Calculated properties

orthorhombic Ga2ZnN (space group Cmcm, No. 63) was studied in r2SCAN, where its N(E) within ~0.2 eV of E_F equals 0.195 states/eV per atom.
elemental bismuth-I (+1.5% axial strain in the [11-20] direction) was studied in PBEsol+D3(BJ) (remark: doubtful: the k-mesh, or the interpolation on it, may be too coarse), where its N(E) within ~0.2 eV of E_F equals 0.110 states/eV per atom.
CdMoN2 (space group P63mc) (on the lattice of ZnMoN2) was studied in PBEsol, where its N(E) within ~0.2 eV of E_F equals 0.071 states/eV per atom.
Within mBEEF, Sc4SeS2 (space group R-3m) is found to have a N(E) within ~0.2 eV of E_F of 0.550 states/eV per atom.
Within HSE06, orthorhombic Rb2CuPo2 (space group Ibam, No. 72) (+1.5% equibiaxial strain in (001)) is found to have a N(E) within ~0.2 eV of E_F of 0.610 states/eV per atom.
cubic Cr6PdGa (space group Pm-3, No. 200) was studied in AM05, where its N(E) within ~0.2 eV of E_F equals 0.947 states/eV per atom.
tetragonal BaHfP2 (space group P4/nmm, No. 129) (lattice parameters set to BaTiP2 values) was studied in r2SCAN, where its N(E) within ~0.2 eV of E_F equals 0.065 states/eV per atom.
Within MS1, tetragonal URhGa5 (space group P4/mmm, No. 123) (+1.6% axial strain in the [100] direction) is found to have a N(E) within ~0.2 eV of E_F of 0.583 states/eV per atom.